First-principles data

With HSE06, we obtain for B on Mg's site next to a vacancy of Mg in MgO (Fm-3m) (charge 0, spin 1/2, about Cs symmetry, nucleus: Mg with 6 O at 2.00 to 2.23 Å, 2.23 Å from the atom with the most spin) (remark: HSE06, which gave the structure, may spread the hole too far; the isotropic part lacks core polarization) an A_iso(²⁵Mg) of 5.97 MHz and an anisotropic ²⁵Mg hyperfine coupling constant b (A∥ = a + 2b) of -0.80 MHz.

Calculations on the Ba(Hf)–W(Hf) pair in monoclinic HfO₂ (P2₁/c) (charge -2, spin 1, about C1 symmetry, nucleus: Ba with 8 O at 2.35 to 3.34 Å, part of the defect, 3.38 Å from the atom with the most spin) with PBEsol on HSE06 geometries (remark: the isotropic part lacks core polarization) yield an isotropic ¹³⁷Ba hyperfine coupling a of 4.22 MHz and an anisotropic ¹³⁷Ba hyperfine parameter b (A∥ = a + 2b) of 0.61 MHz.